Computed values

an interstitial Ni impurity in hydrogenated silicon carbonitride dielectric (amorphous SiCN:H, [H] = 21 at.%) (net charge +2, mean of per-cell minimum-energy sites) was studied in r2SCAN (remark: this method missed its lab check; the glass is a bond-switching model; the guest binds to a flaw of the glass in some cells), where its distance from Ni to its nearest neighbor equals 1.84 Å. Ir_Ga in ZB GaAs (zero net charge) was studied in PBEsol (remark: rough, as its electronic state depends on the k-points), where its Ir–As interatomic distance (4 closest As neighbours) equals 2.36 Å. Within harmonic transition-state theory on RPBE//rev-vdW-DF2, the reaction Ni(CH2CHCH2)(Cp)* → Ni(CH2CCH2)(Cp)* + H* on Ni-terminated δ-Ni2Si(100) (axes b < a < c) precovered with 2.9 N(CH3)2 per nm² (surface cell area 1.05 nm²) (remark: the layer rearranges into a higher form than its reference, and a lower one may exist; may be too fast, as any rise to the separated fragments isn't counted) is found to have a log10 of the unblocked reaction probability per gas-surface encounter at 300 °C (no blocking by the layer) of -29.5. the breaking of the Si-C bond by H2O attack on Si(OH)3-CH3 (a molecular model of low-k organosilicate) in aqueous media (1 extra explicit H2O, pure water, direct path, no adduct) was studied in ωB97M-V/SMD//B3LYP-D4 (remark: this method missed its lab check), where its Eel(reactant complex) − Eel(separated reactants) equals -32.0 kJ/mol, its relative electronic energy of the saddle point, Si-O formation, Si-C rupture and single H transfer, referenced to the infinitely separated reactants equals 169.7 kJ/mol and its electronic energy of the post-reaction complex with respect to the separated reactants equals -107.6 kJ/mol. Within r2SCAN+rVV10//rev-vdW-DF2, OH(ad) → H(ad) + O(ad) on the Si-terminated tetragonal WSi2(112) slab pre-dosed with 14.5 O per nm² (surface cell area 1.24 nm²) (remark: the same calculation in rev-vdW-DF2 missed its lab check on clean surfaces' barriers; the layer has a lower arrangement that the search missed; the surface itself rearranges; the layer rearranges into a lower form than its reference; may include a further rebuilding of the surface) is found to have a coverage-induced shift of the transition-state energy from its clean-surface value, both relative to the gas phase of 0.12 eV. Within r2SCAN, Co_i in ordered Hf0.5Zr0.5O2 [Cmmm] (remark: a lower state may be missing) is found to have a number of unpaired spins in charge state +4 of 1, a number of unpaired spins in charge state +3 of 0.0, a number of unpaired spins in charge state +1 of 2, a number of unpaired spins in charge state -1 of 0.0, a Co local moment for q = +4 (PAW sphere) of 0.88 μB and a Co local moment for q = +1 (PAW sphere) of 1.90 μB. Zn2SnO4 (P4122) doped with Hf on 3.12% of the Zn sites (7.7×10²⁰ cm⁻³) (r2SCAN cell dimensions of the dopant-free crystal, periodic neutral dopants on 6-coordinate sites with O ligands, spin-orbit effects excluded) was studied in r2SCAN (remark: not checked against measurements), where its mean energy Ed − Ev of the Hf-derived d level within the conduction band equals 5.09 eV, its onset of the Hf d band within the conduction band, measured from the valence band top equals 4.75 eV, its E_top − E_VBM for the Hf d level in the conduction band equals 5.60 eV, its occupied fraction of the conduction-band hafnium d level equals 0.0 % and its weight on the Hf site of the Hf d level in the CB equals 37 %. An O atom (bonded to 1 In and 2 Ga; 2.95 Å from the defect) (the higher in coupling of 2 such) at an O vacancy holding one H (charge +1; as H on metal; the missing O was bonded to 2 In and 1 Ga; nearest metals Ga at 1.9 Å, In at 2.7 Å, Ga at 3.0 Å, Ga at 3.2 Å and In at 3.2 Å) in amorphous In-Ga-O with In:Ga = 1:2 was studied in HSE06 on r2SCAN geometries (remark: such values missed their lab check; a learned potential made the glass), where its ¹⁷O C_Q equals 5.94 MHz. the gas-phase protolysis MoO2I2 + (CH3)2NNH2 → MoO2(CH3N(CH3)NH)I + HI was studied in PW6B95-D3(BJ)//ωB97X-D3(BJ) (remark: the same calculation in ωB97M-V missed its lab check on transition metals' reaction enthalpies), where its ΔH_rxn at 298 K equals -1.4 kJ/mol. Within DD-PBE0 on HSE06 geometries, Cr_Ti in rutile TiO2 (0 charge state, S = 1, near-C2 symmetry) is found to have a net unpaired spin on all chromium atoms combined of 1.97 electrons, a net unpaired spin on all oxygen atoms combined of -0.06 electrons and a net unpaired spin on all titanium atoms combined of 0.09 electrons. An added Al atom in PtAl [P213] (having taken the site of one Pt, which it pushed off) was studied in RPBE + dilute-defect thermodynamics (remark: not checked against measurements; a host atom left its site as it relaxed; may not be converged with the cell's size), where its low-temperature effective formation energy at exact stoichiometry equals 4.31 eV. Within BEEF-vdW on rev-vdW-DF2 geometries, an ordered monolayer of the phosphonic acid C6H7O3P (R-PO(OH)2 → RPO3H* + ½ H2, R = phenyl) on clean Nb(110) single-crystal surface (surface density 5.21 molecules per nm², 2 in each cell) (remark: not checked against measurements; a packing that reacted further is lower, so the layer may not last) is found to have a SAM formation energy per molecule vs the unfunctionalized surface and gas-phase precursor (negative if exothermic) of -1.99 eV.